We ran DFT-r2SCAN on an O atom (bonded to 3 In; 3.34 Å from the defect) at interstitial H (charge +1; as a hydroxyl; nearest metals Ga at 2.5 Å, In at 2.7 Å, Zn at 2.8 Å, Ga at 3.1 Å and In at 3.1 Å) in amorphous phase of In-Ga-Zn-O with 3:2:1 cation stoichiometry (remark: such values missed their lab check; a learned potential made the glass; includes a lasting rearrangement of the glass) and found that its quadrupole coupling C_Q of ¹⁷O is 3.65 MHz and its field-gradient asymmetry η is 0.64.